Relaxed structures from a DFT study of the etch step (*Ge)2(*GeH)Ge(SH) + HCl(g) → (*Ge)2GeCl(SH) + *GeH2 (HCl breaking the Ge-Ge dimer bond) on Ge(100)-(2×1), with one SH and one H on each dimer, and every SH on the same side of the row

They can include metastable forms and reference structures, such as a clean host or a free molecule. Learned potentials proposed many of the starting structures, and made any amorphous part.

A slab (Ge56H24S4), relaxed in r2SCAN+rVV10 with the first 32 atoms held:
84
Lattice="11.3135 0 0 0 11.3135 0 0 0 25" pbc="T T F"
H 3.677 0.849 6.008
H 9.332 0.846 6.002
H 4.809 1.98 6.006
H 10.468 1.982 6.001
H 0.847 3.673 6.001
H 6.505 3.678 6.008
H 1.982 4.81 6.002
H 7.637 4.81 6.006
H 3.674 6.501 6
H 9.333 6.506 6.008
H 4.812 7.637 6.001
H 10.465 7.64 6.005
H 0.85 9.334 6.009
H 6.503 9.33 6.001
H 1.98 10.467 6.006
H 7.641 10.466 6
Ge 2.828 0 6.938
Ge 8.485 0 6.938
Ge 0 2.828 6.938
Ge 5.657 2.828 6.938
Ge 2.828 5.657 6.938
Ge 8.485 5.657 6.938
Ge 0 8.485 6.938
Ge 5.657 8.485 6.938
Ge 1.414 1.414 8.353
Ge 7.071 1.414 8.353
Ge 4.243 4.243 8.353
Ge 9.899 4.243 8.353
Ge 1.414 7.071 8.353
Ge 7.071 7.071 8.353
Ge 4.243 9.899 8.353
Ge 9.899 9.899 8.353
Ge 11.292 0.022 9.762
Ge 2.806 2.85 9.761
Ge 8.508 2.806 9.756
Ge 0.022 5.634 9.756
Ge 5.634 5.679 9.761
Ge 2.848 8.466 9.757
Ge 8.463 8.507 9.76
Ge 5.677 11.293 9.757
Ge 4.243 1.413 11.088
Ge 7.073 4.24 11.084
Ge 9.903 7.071 11.084
Ge 1.417 9.901 11.09
Ge 9.897 1.417 11.254
Ge 1.412 4.243 11.253
Ge 4.237 7.074 11.251
Ge 7.068 9.902 11.251
Ge 8.496 5.648 12.446
Ge 5.667 2.819 12.45
Ge 0.01 8.476 12.451
Ge 2.837 11.308 12.459
Ge 8.476 0.007 12.709
Ge 11.31 2.833 12.715
Ge 2.82 5.665 12.71
Ge 5.645 8.495 12.708
Ge 1.494 1.339 13.998
Ge 6.985 1.485 14.022
Ge 4.315 4.164 13.982
Ge 9.827 4.327 14.021
Ge 7.148 6.998 13.975
Ge 1.333 7.149 14.025
Ge 9.976 9.825 13.98
Ge 4.166 9.983 14.028
Ge 6.21 5.109 15.227
Ge 9.008 7.965 15.239
Ge 5.126 0.531 15.295
Ge 3.351 2.314 15.263
Ge 7.974 3.338 15.271
Ge 10.784 6.187 15.291
Ge 2.299 9.014 15.279
Ge 0.52 10.791 15.256
H 5.495 0.169 16.74
H 8.313 3.003 16.731
H 11.139 5.829 16.741
H 2.659 8.649 16.73
H 4.929 6.574 17.151
S 11.264 0.21 17.292
S 2.652 2.959 17.288
S 8.39 8.733 17.256
S 5.789 5.569 17.404
H 3.707 3.78 17.486
H 7.79 7.583 17.631
H 10.627 10.388 17.643

A slab (ClGe56H25S4), relaxed in r2SCAN+rVV10 with the first 32 atoms held:
86
Lattice="11.3135 0 0 0 11.3135 0 0 0 25" pbc="T T F"
H 3.677 0.849 6.008
H 9.332 0.846 6.002
H 4.809 1.98 6.006
H 10.468 1.982 6.001
H 0.847 3.673 6.001
H 6.505 3.678 6.008
H 1.982 4.81 6.002
H 7.637 4.81 6.006
H 3.674 6.501 6
H 9.333 6.506 6.008
H 4.812 7.637 6.001
H 10.465 7.64 6.005
H 0.85 9.334 6.009
H 6.503 9.33 6.001
H 1.98 10.467 6.006
H 7.641 10.466 6
Ge 2.828 0 6.938
Ge 8.485 0 6.938
Ge 0 2.828 6.938
Ge 5.657 2.828 6.938
Ge 2.828 5.657 6.938
Ge 8.485 5.657 6.938
Ge 0 8.485 6.938
Ge 5.657 8.485 6.938
Ge 1.414 1.414 8.353
Ge 7.071 1.414 8.353
Ge 4.243 4.243 8.353
Ge 9.899 4.243 8.353
Ge 1.414 7.071 8.353
Ge 7.071 7.071 8.353
Ge 4.243 9.899 8.353
Ge 9.899 9.899 8.353
Ge 11.29 0.021 9.76
Ge 2.809 2.85 9.763
Ge 8.505 2.807 9.758
Ge 0.024 5.634 9.755
Ge 5.635 5.677 9.761
Ge 2.85 8.462 9.756
Ge 8.462 8.51 9.761
Ge 5.676 11.295 9.757
Ge 4.244 1.412 11.093
Ge 7.066 4.236 11.09
Ge 9.903 7.071 11.08
Ge 1.416 9.897 11.083
Ge 9.895 1.415 11.252
Ge 1.416 4.247 11.253
Ge 4.241 7.071 11.253
Ge 7.066 9.906 11.253
Ge 8.494 5.651 12.44
Ge 0.01 8.475 12.447
Ge 5.663 2.817 12.467
Ge 2.832 11.302 12.451
Ge 8.473 0.011 12.716
Ge -0.001 2.83 12.704
Ge 2.828 5.663 12.717
Ge 5.643 8.5 12.709
Ge 1.493 1.336 13.985
Ge 6.99 1.492 14.044
Ge 4.31 4.156 14.007
Ge 9.817 4.313 14.001
Ge 7.151 7.004 13.974
Ge 1.348 7.161 14.022
Ge 9.979 9.826 13.977
Ge 4.154 9.98 14.027
Ge 6.199 5.127 15.227
Ge 9.043 7.93 15.228
Ge 5.13 0.514 15.301
Ge 3.347 2.281 15.275
Ge 7.981 3.35 15.295
Ge 10.809 6.159 15.259
Ge 2.289 9.028 15.297
Ge 0.504 10.804 15.261
H 5.48 0.128 16.743
H 8.385 3.016 16.732
H 11.133 5.824 16.723
H 2.655 8.653 16.74
S 11.114 0.164 17.279
S 2.519 2.764 17.292
S 5.451 5.803 17.26
H 10.067 10.624 17.288
S 8.407 8.423 17.351
H 6.582 6.477 17.571
H 3.714 2.744 17.92
H 9.555 8.004 17.913
H 5.901 3.96 18.21
Cl 6.081 2.726 18.674

A slab (ClGe56H25S4), relaxed in r2SCAN+rVV10 with the first 32 atoms held:
86
Lattice="11.3135 0 0 0 11.3135 0 0 0 25" pbc="T T F"
H 3.677 0.849 6.008
H 9.332 0.846 6.002
H 4.809 1.98 6.006
H 10.468 1.982 6.001
H 0.847 3.673 6.001
H 6.505 3.678 6.008
H 1.982 4.81 6.002
H 7.637 4.81 6.006
H 3.674 6.501 6
H 9.333 6.506 6.008
H 4.812 7.637 6.001
H 10.465 7.64 6.005
H 0.85 9.334 6.009
H 6.503 9.33 6.001
H 1.98 10.467 6.006
H 7.641 10.466 6
Ge 2.828 0 6.938
Ge 8.485 0 6.938
Ge 0 2.828 6.938
Ge 5.657 2.828 6.938
Ge 2.828 5.657 6.938
Ge 8.485 5.657 6.938
Ge 0 8.485 6.938
Ge 5.657 8.485 6.938
Ge 1.414 1.414 8.353
Ge 7.071 1.414 8.353
Ge 4.243 4.243 8.353
Ge 9.899 4.243 8.353
Ge 1.414 7.071 8.353
Ge 7.071 7.071 8.353
Ge 4.243 9.899 8.353
Ge 9.899 9.899 8.353
Ge 11.289 0.022 9.76
Ge 8.505 2.808 9.759
Ge 2.809 2.85 9.762
Ge 0.024 5.635 9.756
Ge 5.635 5.676 9.762
Ge 2.851 8.461 9.756
Ge 8.461 8.51 9.761
Ge 5.677 11.295 9.757
Ge 4.246 1.414 11.092
Ge 7.065 4.235 11.093
Ge 9.902 7.071 11.081
Ge 1.415 9.896 11.079
Ge 9.895 1.416 11.254
Ge 1.417 4.248 11.254
Ge 4.241 7.07 11.254
Ge 7.066 9.906 11.254
Ge 8.491 5.653 12.442
Ge 0.011 8.474 12.446
Ge 2.834 11.3 12.443
Ge 5.663 2.816 12.472
Ge 8.47 0.014 12.718
Ge 0 2.832 12.704
Ge 2.83 5.66 12.72
Ge 5.642 8.499 12.71
Ge 1.495 1.331 13.977
Ge 4.311 4.152 14.012
Ge 9.815 4.315 14.002
Ge 7.146 7.001 13.978
Ge 1.347 7.161 14.022
Ge 9.976 9.825 13.972
Ge 4.154 9.984 14.021
Ge 6.988 1.492 14.053
Ge 6.194 5.128 15.239
Ge 9.035 7.937 15.231
Ge 5.126 0.512 15.307
Ge 3.343 2.277 15.281
Ge 7.981 3.353 15.3
Ge 10.803 6.165 15.259
Ge 2.293 9.028 15.294
Ge 0.506 10.8 15.252
H 5.473 0.084 16.736
H 8.401 3.021 16.733
H 11.137 5.819 16.72
H 2.658 8.658 16.738
H 1.378 2.981 16.954
H 9.965 10.793 17.208
S 11.124 0.165 17.279
S 5.432 5.792 17.265
S 8.359 8.441 17.33
S 2.645 2.769 17.357
H 6.585 6.402 17.619
H 9.579 8.313 17.884
H 5.757 3.834 18.123
Cl 5.956 2.569 18.452

A slab (ClGe56H25S4), relaxed in r2SCAN+rVV10 with the first 32 atoms held:
86
Lattice="11.3135 0 0 0 11.3135 0 0 0 25" pbc="T T F"
H 3.677 0.849 6.008
H 9.332 0.846 6.002
H 4.809 1.98 6.006
H 10.468 1.982 6.001
H 0.847 3.673 6.001
H 6.505 3.678 6.008
H 1.982 4.81 6.002
H 7.637 4.81 6.006
H 3.674 6.501 6
H 9.333 6.506 6.008
H 4.812 7.637 6.001
H 10.465 7.64 6.005
H 0.85 9.334 6.009
H 6.503 9.33 6.001
H 1.98 10.467 6.006
H 7.641 10.466 6
Ge 2.828 0 6.938
Ge 8.485 0 6.938
Ge 0 2.828 6.938
Ge 5.657 2.828 6.938
Ge 2.828 5.657 6.938
Ge 8.485 5.657 6.938
Ge 0 8.485 6.938
Ge 5.657 8.485 6.938
Ge 1.414 1.414 8.353
Ge 7.071 1.414 8.353
Ge 4.243 4.243 8.353
Ge 9.899 4.243 8.353
Ge 1.414 7.071 8.353
Ge 7.071 7.071 8.353
Ge 4.243 9.899 8.353
Ge 9.899 9.899 8.353
Ge 11.291 0.021 9.763
Ge 2.808 2.849 9.76
Ge 8.507 2.805 9.756
Ge 0.021 5.636 9.756
Ge 5.635 5.678 9.761
Ge 2.848 8.466 9.756
Ge 8.463 8.51 9.758
Ge 5.677 11.293 9.758
Ge 4.241 1.412 11.09
Ge 7.072 4.237 11.085
Ge 9.901 7.074 11.082
Ge 1.414 9.897 11.09
Ge 1.414 4.243 11.249
Ge 4.239 7.076 11.249
Ge 9.895 1.414 11.255
Ge 7.072 9.904 11.253
Ge 8.492 5.652 12.441
Ge 5.67 2.814 12.454
Ge 0.008 8.474 12.455
Ge 2.833 11.305 12.458
Ge 8.478 0.006 12.721
Ge 11.305 2.838 12.707
Ge 2.822 5.664 12.705
Ge 5.649 8.496 12.706
Ge 1.487 1.344 13.993
Ge 6.99 1.488 14.037
Ge 4.319 4.167 13.978
Ge 9.827 4.334 14.007
Ge 7.148 7 13.977
Ge 1.333 7.141 14.022
Ge 9.974 9.814 13.995
Ge 4.171 9.985 14.023
Ge 3.356 2.308 15.246
Ge 6.208 5.109 15.227
Ge 0.533 10.776 15.25
Ge 5.129 0.524 15.307
Ge 7.982 3.353 15.267
Ge 10.784 6.184 15.29
Ge 9.002 7.957 15.257
Ge 2.311 9.004 15.269
H 8.335 3.046 16.725
H 11.14 5.814 16.736
H 2.662 8.654 16.724
H 5.475 0.16 16.755
S 2.549 2.941 17.243
H 4.82 6.438 17.176
S 8.367 8.687 17.271
S 5.775 5.518 17.408
S 11.205 11.219 17.369
H 7.642 7.581 17.548
H 0.835 0.84 17.604
H 3.7 3.502 17.668
H 9.083 0.675 18.083
Cl 7.963 0.969 18.672

A slab (ClGe56H25S4), relaxed in r2SCAN+rVV10 with the first 32 atoms held:
86
Lattice="11.3135 0 0 0 11.3135 0 0 0 25" pbc="T T F"
H 3.677 0.849 6.008
H 9.332 0.846 6.002
H 4.809 1.98 6.006
H 10.468 1.982 6.001
H 0.847 3.673 6.001
H 6.505 3.678 6.008
H 1.982 4.81 6.002
H 7.637 4.81 6.006
H 3.674 6.501 6
H 9.333 6.506 6.008
H 4.812 7.637 6.001
H 10.465 7.64 6.005
H 0.85 9.334 6.009
H 6.503 9.33 6.001
H 1.98 10.467 6.006
H 7.641 10.466 6
Ge 2.828 0 6.938
Ge 8.485 0 6.938
Ge 0 2.828 6.938
Ge 5.657 2.828 6.938
Ge 2.828 5.657 6.938
Ge 8.485 5.657 6.938
Ge 0 8.485 6.938
Ge 5.657 8.485 6.938
Ge 1.414 1.414 8.353
Ge 7.071 1.414 8.353
Ge 4.243 4.243 8.353
Ge 9.899 4.243 8.353
Ge 1.414 7.071 8.353
Ge 7.071 7.071 8.353
Ge 4.243 9.899 8.353
Ge 9.899 9.899 8.353
Ge 11.292 0.023 9.762
Ge 8.508 2.807 9.758
Ge 2.805 2.85 9.761
Ge 0.021 5.635 9.758
Ge 5.636 5.679 9.762
Ge 2.849 8.466 9.757
Ge 8.463 8.506 9.761
Ge 5.677 11.292 9.757
Ge 4.241 1.411 11.086
Ge 7.075 4.242 11.088
Ge 9.901 7.069 11.088
Ge 1.417 9.902 11.088
Ge 9.897 1.417 11.256
Ge 1.411 4.243 11.254
Ge 4.241 7.075 11.252
Ge 7.067 9.899 11.252
Ge 5.663 2.82 12.446
Ge 0.008 8.481 12.449
Ge 8.495 5.648 12.458
Ge 2.838 11.306 12.459
Ge 8.477 0.003 12.71
Ge 11.31 2.832 12.718
Ge 2.822 5.666 12.708
Ge 5.648 8.492 12.716
Ge 1.495 1.337 13.996
Ge 6.979 1.481 14.014
Ge 4.315 4.163 13.981
Ge 9.833 4.328 14.031
Ge 7.151 6.998 13.993
Ge 1.335 7.154 14.015
Ge 9.973 9.821 13.986
Ge 4.165 9.983 14.032
Ge 6.199 5.111 15.242
Ge 5.123 0.533 15.297
Ge 3.347 2.316 15.264
Ge 7.964 3.336 15.262
Ge 10.805 6.186 15.294
Ge 9.02 7.956 15.258
Ge 2.295 9.014 15.282
Ge 0.517 10.794 15.259
H 5.5 0.17 16.739
H 8.295 2.945 16.715
H 11.199 5.83 16.731
H 2.656 8.641 16.73
H 4.8 6.502 17.114
S 11.256 0.229 17.289
S 2.632 2.956 17.285
S 8.432 8.734 17.278
S 5.728 5.57 17.403
H 3.69 3.77 17.497
H 10.576 10.427 17.628
H 7.984 7.545 17.731
H 9.252 3.975 18.275
Cl 9.277 5.058 18.963

A slab (ClGe56H25S4), relaxed in r2SCAN+rVV10 with the first 32 atoms held:
86
Lattice="11.3135 0 0 0 11.3135 0 0 0 25" pbc="T T F"
H 3.677 0.849 6.008
H 9.332 0.846 6.002
H 4.809 1.98 6.006
H 10.468 1.982 6.001
H 0.847 3.673 6.001
H 6.505 3.678 6.008
H 1.982 4.81 6.002
H 7.637 4.81 6.006
H 3.674 6.501 6
H 9.333 6.506 6.008
H 4.812 7.637 6.001
H 10.465 7.64 6.005
H 0.85 9.334 6.009
H 6.503 9.33 6.001
H 1.98 10.467 6.006
H 7.641 10.466 6
Ge 2.828 0 6.938
Ge 8.485 0 6.938
Ge 0 2.828 6.938
Ge 5.657 2.828 6.938
Ge 2.828 5.657 6.938
Ge 8.485 5.657 6.938
Ge 0 8.485 6.938
Ge 5.657 8.485 6.938
Ge 1.414 1.414 8.353
Ge 7.071 1.414 8.353
Ge 4.243 4.243 8.353
Ge 9.899 4.243 8.353
Ge 1.414 7.071 8.353
Ge 7.071 7.071 8.353
Ge 4.243 9.899 8.353
Ge 9.899 9.899 8.353
Ge 11.288 0.025 9.767
Ge 2.835 2.841 9.76
Ge 8.516 2.798 9.759
Ge 0.01 5.643 9.755
Ge 5.628 5.685 9.764
Ge 2.842 8.471 9.76
Ge 8.474 8.478 9.759
Ge 5.667 11.309 9.751
Ge 4.274 1.433 11.136
Ge 7.073 4.238 11.075
Ge 9.882 7.036 11.136
Ge 1.41 9.903 11.1
Ge 1.431 4.254 11.198
Ge 7.058 9.888 11.186
Ge 9.9 1.415 11.271
Ge 4.229 7.081 11.256
Ge 2.835 0.008 12.466
Ge 5.722 2.855 12.516
Ge 8.454 5.592 12.515
Ge 11.308 8.476 12.467
Ge 0.036 2.885 12.664
Ge 2.789 5.671 12.694
Ge 5.635 8.539 12.675
Ge 8.425 11.279 12.656
Ge 7.143 7.072 13.949
Ge 1.483 1.371 13.98
Ge 7.015 1.44 14.04
Ge 4.266 4.163 13.974
Ge 9.865 4.292 14.042
Ge 1.326 7.16 14.043
Ge 9.942 9.841 13.972
Ge 4.152 9.992 14.037
H 9.937 1.366 14.971
Ge 0.501 10.815 15.216
Ge 5.13 0.529 15.308
Ge 3.347 2.303 15.277
Ge 8.869 2.436 15.261
Ge 5.677 5.662 15.287
Ge 10.786 6.175 15.304
Ge 9.02 7.959 15.251
Ge 2.255 9.06 15.274
S 4.304 6.802 16.612
H 5.486 0.165 16.756
H 8.761 2.53 16.774
Cl 6.931 4.588 16.752
H 11.123 5.841 16.763
H 2.477 8.853 16.774
H 5.223 7.726 16.958
S 0.055 0.08 17.338
S 2.647 2.962 17.298
S 8.38 8.61 17.311
H 3.759 3.673 17.565
H 10.726 10.24 17.614
H 8.191 7.352 17.754

A slab (ClGe56H25S4), relaxed in r2SCAN+rVV10 with the first 32 atoms held:
86
Lattice="11.3135 0 0 0 11.3135 0 0 0 25" pbc="T T F"
H 3.677 0.849 6.008
H 9.332 0.846 6.002
H 4.809 1.98 6.006
H 10.468 1.982 6.001
H 0.847 3.673 6.001
H 6.505 3.678 6.008
H 1.982 4.81 6.002
H 7.637 4.81 6.006
H 3.674 6.501 6
H 9.333 6.506 6.008
H 4.812 7.637 6.001
H 10.465 7.64 6.005
H 0.85 9.334 6.009
H 6.503 9.33 6.001
H 1.98 10.467 6.006
H 7.641 10.466 6
Ge 2.828 0 6.938
Ge 8.485 0 6.938
Ge 0 2.828 6.938
Ge 5.657 2.828 6.938
Ge 2.828 5.657 6.938
Ge 8.485 5.657 6.938
Ge 0 8.485 6.938
Ge 5.657 8.485 6.938
Ge 1.414 1.414 8.353
Ge 7.071 1.414 8.353
Ge 4.243 4.243 8.353
Ge 9.899 4.243 8.353
Ge 1.414 7.071 8.353
Ge 7.071 7.071 8.353
Ge 4.243 9.899 8.353
Ge 9.899 9.899 8.353
Ge 5.67 11.308 9.748
Ge 11.289 0.024 9.767
Ge 2.835 2.842 9.759
Ge 8.514 2.797 9.759
Ge 0.009 5.644 9.753
Ge 5.628 5.685 9.765
Ge 2.84 8.471 9.761
Ge 8.474 8.477 9.759
Ge 4.279 1.433 11.129
Ge 7.072 4.236 11.076
Ge 9.882 7.035 11.134
Ge 1.406 9.9 11.102
Ge 1.431 4.258 11.195
Ge 7.058 9.889 11.186
Ge 9.898 1.413 11.27
Ge 4.229 7.081 11.257
Ge 2.839 0.01 12.455
Ge 5.72 2.853 12.517
Ge 8.455 5.589 12.513
Ge 11.298 8.477 12.472
Ge 0.036 2.884 12.655
Ge 2.787 5.674 12.697
Ge 5.636 8.539 12.674
Ge 8.43 11.272 12.66
Ge 7.15 7.075 13.943
Ge 1.487 1.375 13.962
Ge 7.011 1.43 14.039
Ge 4.26 4.158 13.977
Ge 9.875 4.295 14.038
Ge 1.318 7.16 14.043
Ge 9.938 9.836 13.992
Ge 4.154 9.998 14.031
H 9.934 1.369 15.025
Ge 0.516 10.82 15.202
Ge 5.122 0.532 15.314
Ge 3.334 2.304 15.285
Ge 8.855 2.451 15.258
Ge 5.676 5.667 15.272
Ge 10.78 6.179 15.312
Ge 9.007 7.96 15.275
Ge 2.259 9.062 15.263
S 4.287 6.802 16.588
H 5.48 0.162 16.76
H 8.737 2.559 16.774
Cl 6.931 4.613 16.752
H 11.128 5.829 16.764
H 2.473 8.863 16.767
H 5.201 7.723 16.955
H 10.618 0.871 17.224
S 2.656 2.969 17.312
S 8.318 8.541 17.33
H 3.642 3.877 17.448
S 0.216 11.207 17.386
H 7.889 7.295 17.616

A slab (ClGe56H25S4), relaxed in r2SCAN+rVV10 with the first 32 atoms held:
86
Lattice="11.3135 0 0 0 11.3135 0 0 0 25" pbc="T T F"
H 3.677 0.849 6.008
H 9.332 0.846 6.002
H 4.809 1.98 6.006
H 10.468 1.982 6.001
H 0.847 3.673 6.001
H 6.505 3.678 6.008
H 1.982 4.81 6.002
H 7.637 4.81 6.006
H 3.674 6.501 6
H 9.333 6.506 6.008
H 4.812 7.637 6.001
H 10.465 7.64 6.005
H 0.85 9.334 6.009
H 6.503 9.33 6.001
H 1.98 10.467 6.006
H 7.641 10.466 6
Ge 2.828 0 6.938
Ge 8.485 0 6.938
Ge 0 2.828 6.938
Ge 5.657 2.828 6.938
Ge 2.828 5.657 6.938
Ge 8.485 5.657 6.938
Ge 0 8.485 6.938
Ge 5.657 8.485 6.938
Ge 1.414 1.414 8.353
Ge 7.071 1.414 8.353
Ge 4.243 4.243 8.353
Ge 9.899 4.243 8.353
Ge 1.414 7.071 8.353
Ge 7.071 7.071 8.353
Ge 4.243 9.899 8.353
Ge 9.899 9.899 8.353
Ge 11.289 0.025 9.767
Ge 2.836 2.839 9.759
Ge 8.518 2.798 9.759
Ge 0.005 5.644 9.752
Ge 5.629 5.685 9.764
Ge 2.843 8.473 9.76
Ge 8.472 8.479 9.759
Ge 5.668 11.305 9.752
Ge 4.277 1.431 11.136
Ge 7.077 4.241 11.073
Ge 9.88 7.038 11.133
Ge 1.414 9.908 11.101
Ge 1.425 4.251 11.189
Ge 7.054 9.882 11.192
Ge 9.898 1.413 11.271
Ge 4.232 7.084 11.255
Ge 2.838 0.012 12.474
Ge 5.727 2.856 12.511
Ge 8.455 5.595 12.517
Ge 11.307 8.478 12.459
Ge 0.036 2.883 12.662
Ge 2.778 5.674 12.674
Ge 5.638 8.528 12.692
Ge 8.423 11.278 12.655
Ge 4.248 4.164 13.943
Ge 1.479 1.374 13.99
Ge 7.019 1.443 14.041
Ge 9.869 4.295 14.038
Ge 7.145 7.054 13.975
Ge 1.324 7.161 14.03
Ge 9.941 9.837 13.963
Ge 4.153 9.992 14.048
H 9.948 1.376 14.974
Ge 0.498 10.809 15.212
Ge 5.136 0.533 15.312
Ge 3.358 2.307 15.269
Ge 8.873 2.441 15.261
Ge 5.648 5.638 15.282
Ge 10.787 6.181 15.298
Ge 9.022 7.969 15.259
Ge 2.252 9.053 15.273
S 4.475 6.983 16.607
Cl 6.749 4.407 16.748
H 5.482 0.189 16.766
H 8.776 2.548 16.773
H 11.141 5.84 16.753
H 2.445 8.831 16.774
H 3.531 6.058 16.884
S 0.062 0.09 17.331
S 2.766 3.018 17.315
S 8.415 8.68 17.299
H 4.018 3.413 17.622
H 7.92 7.488 17.685
H 10.926 10.184 17.686

A slab (ClGe56H25S4), relaxed in r2SCAN+rVV10 with the first 32 atoms held:
86
Lattice="11.3135 0 0 0 11.3135 0 0 0 25" pbc="T T F"
H 3.677 0.849 6.008
H 9.332 0.846 6.002
H 4.809 1.98 6.006
H 10.468 1.982 6.001
H 0.847 3.673 6.001
H 6.505 3.678 6.008
H 1.982 4.81 6.002
H 7.637 4.81 6.006
H 3.674 6.502 6
H 9.333 6.506 6.008
H 4.812 7.638 6.001
H 10.465 7.64 6.005
H 0.85 9.334 6.009
H 6.503 9.33 6.001
H 1.98 10.467 6.006
H 7.641 10.466 6
Ge 2.828 0 6.938
Ge 8.485 0 6.938
Ge 0 2.828 6.938
Ge 5.657 2.828 6.938
Ge 2.828 5.657 6.938
Ge 8.485 5.657 6.938
Ge 0 8.485 6.938
Ge 5.657 8.485 6.938
Ge 1.414 1.414 8.353
Ge 7.071 1.414 8.353
Ge 4.243 4.243 8.353
Ge 9.899 4.243 8.353
Ge 1.414 7.071 8.353
Ge 7.071 7.071 8.353
Ge 4.243 9.899 8.353
Ge 9.899 9.899 8.353
Ge 11.288 0.025 9.767
Ge 2.835 2.841 9.759
Ge 8.516 2.798 9.759
Ge 0.009 5.643 9.754
Ge 5.628 5.685 9.764
Ge 2.841 8.471 9.76
Ge 8.473 8.478 9.759
Ge 5.667 11.309 9.751
Ge 4.275 1.434 11.135
Ge 7.074 4.238 11.074
Ge 9.883 7.037 11.134
Ge 1.41 9.904 11.099
Ge 1.431 4.254 11.195
Ge 7.057 9.888 11.185
Ge 9.899 1.415 11.271
Ge 4.229 7.081 11.256
Ge 2.836 0.009 12.465
Ge 5.722 2.856 12.516
Ge 8.456 5.592 12.513
Ge 11.307 8.476 12.466
Ge 0.036 2.885 12.662
Ge 2.787 5.672 12.691
Ge 5.636 8.538 12.675
Ge 8.424 11.278 12.655
Ge 7.145 7.071 13.948
Ge 1.483 1.373 13.978
Ge 7.016 1.441 14.039
Ge 4.263 4.165 13.971
Ge 9.866 4.292 14.04
Ge 1.326 7.161 14.041
Ge 9.942 9.841 13.97
Ge 4.153 9.993 14.037
H 9.94 1.368 14.971
Ge 0.502 10.816 15.211
Ge 5.13 0.532 15.307
Ge 3.347 2.305 15.275
Ge 8.87 2.437 15.26
Ge 5.675 5.662 15.283
Ge 10.786 6.176 15.301
Ge 9.021 7.96 15.25
Ge 2.256 9.06 15.272
S 4.314 6.816 16.61
Cl 6.915 4.572 16.748
H 5.484 0.168 16.756
H 8.765 2.535 16.773
H 11.123 5.842 16.761
H 2.475 8.856 16.773
H 5.24 7.741 16.938
S 0.058 0.09 17.331
S 2.658 2.97 17.299
S 8.386 8.601 17.314
H 3.762 3.701 17.545
H 8.157 7.342 17.734
H 10.839 10.208 17.651
